Simulation summary

Q: What does r²SCAN give for NiSi in Pnma (MnP-type structure, axes b < a < c, in tension along [110], other stresses relaxed) (remark: not well converged with the k-mesh, so an early peak may not be real)?
A: The Cauchy stress at 1% tensile strain is 3.00 GPa, the Cauchy stress at 2.5% tensile strain is 6.97 GPa, the Cauchy stress at 5% tensile strain is 12.1 GPa, the Cauchy stress at 7.5% tensile strain is 16.3 GPa, the Cauchy stress at 10% tensile strain is 18.9 GPa and the Cauchy stress at 12.5% tensile strain is 20.0 GPa.

Q: What does r²SCAN give for brittle cleavage parallel to the (001) crystallographic plane of MgF₂ in P4₂/mnm, No. 136 (rutile-type structure, cut between atomic planes 1.52 Å apart, with Mg and F outermost on both sides)?
A: The decohesion energy without relaxation at a separation of 0.15 Å beyond the equilibrium interplanar spacing is 0.107 J m-2, the decohesion energy without relaxation at a separation of 0.3 Å beyond the equilibrium interplanar spacing is 0.358 J m-2, the decohesion energy without relaxation at a separation of 0.45 Å beyond the equilibrium interplanar spacing is 0.667 J m-2, the decohesion energy without relaxation at a separation of 0.49 Å beyond the equilibrium interplanar spacing is 0.753 J m-2, the decohesion energy without relaxation at a separation of 0.6 Å beyond the equilibrium interplanar spacing is 0.986 J m-2 and the decohesion energy without relaxation at a separation of 0.8 Å beyond the equilibrium interplanar spacing is 1.386 J m-2.